* cubic Mg2Si(110) covered by tetragonal CuInTe2(110): r2SCAN+rVV10 work of separation (WoS) 1.35 J m⁻², d_min (film–substrate) 2.34 Å, interface dipole (ID) 0.482 eV
* tetragonal InGaAs2(100) [zincblende (110)] covered by cubic CaS(100): r2SCAN+rVV10 work of separation (WoS) 0.602 J m⁻², d_min (film–substrate) 2.79 Å, interface dipole (ID) -1.37 eV